DFT results

| formula | space group | functional | remark | result |
|---|---|---|---|---|
| trigonal HgSnSe | P3m1 | r2SCAN | without LO-TO splitting | maximum zone-center phonon frequency (no LO-TO splitting) 150 cm^-1 |
| Zr3Ru | Immm | PET-MAD-S 1.6 (machine-learned potential) | - | G<sub>Hill</sub> 52.99 GPa; isotropic Young's modulus in the Voigt–Reuss–Hill (VRH) scheme 135.9 GPa; Poisson's ratio (Hill) 0.282; polycrystalline longitudinal elastic wave velocity v<sub>l</sub> 4.756 km/s; v<sub>t</sub> (polycrystal) 2.621 km/s; elastic-constant Debye temperature T<sub>D</sub> 319.5 K |
| rhombohedral In<sub>3</sub>AlN<sub>3</sub>Sb | R3m | r2SCAN | - | density ρ 6.098 g/cm3; average nearest-neighbor distance 2.168 Å; a-axis length 3.342 Å; cell length c 45.20 Å; average nearest-neighbor distance at the 4-coordinate N site 2.098 Å |
| rhombohedral KAg<sub>2</sub>YCl<sub>6</sub> | R-3 | optB86b-vdW | doubtful: it includes the strain energy of another functional's geometry | ΔE<sub>f</sub> -1.65 eV per atom |